Simulation summary

Within r2SCAN meta-GGA, a dilute Si solute in Ta2Mo2C3 (space group C2/m) is found to have an enthalpy of solution of Si substituting for Ta of 2.85 eV, a heat of solution of silicon on the tantalum sublattice at the solubility limit of 3.93 eV and a ΔV per Si-for-Ta substitution of -3.9 Å3.